| compound | space group | system | functional | non-dissociative H2 adsorption energy with the r2SCAN functional [eV] |
|---|---|---|---|---|
| Ca2Zr3O8(201) | P-1, No. 2 | - | r²SCAN | -0.15 |
| Ba4W3O12(0001) | R-3m, No. 166 | - | r²SCAN | -0.10 |
| Pd6Ge2Te(10-12) | P-62c, No. 190 | - | r²SCAN | -0.29 |
| Sc5ZrGe3Se3(10-1) | Cm, No. 8 | - | r²SCAN | -0.31 |
| Y5SiSe4(001) | I4/m, No. 87 | - | r²SCAN | -0.21 |
| Co2ZnGa4Ge | P-1 | (111) surface | r²SCAN | -0.55 |
| ZrPdAu2 | Pmmn | (001) surface | r²SCAN | -0.34 |
| Ag2(AsF6)F(110) | Fd-3m, No. 227 | - | r²SCAN | -0.33 |
| Na3Sr2TaO6 | C2/m | (131) surface | r²SCAN | -0.11 |
| ditantalum pentoxide(110) | I4/m, No. 87 | - | r²SCAN | -0.10 |
| CaLa2ZrO6(010) | P2_1/c, No. 14 | - | r²SCAN | -0.14 |
| RhPd3ZnIn3 | R-3m | (11-20) surface | r²SCAN | -0.37 |